Calculated properties

RPBE ΔSCF on r2SCAN+rVV10 geometries predicts that a surface Ta atom (bonded to H and 10 Ta, and to Si of the adsorbate; level with the adsorbate-free surface's top heavy atom; one of 3 alike) beside reacted SiH4 (split into SiH (on Ta) and 3 × H (on Ta)) on bare Ta(110) (coverage 0.81 per nm²) (remark: its lab check passed, but had no case like this; other products may be lower) has a Ta 4f7/2 binding energy (referenced to the Fermi level, calibrated to one measured line) of 21.80 eV and a Ta 4f7/2 core-level shift with respect to the substrate line of 0.23 eV.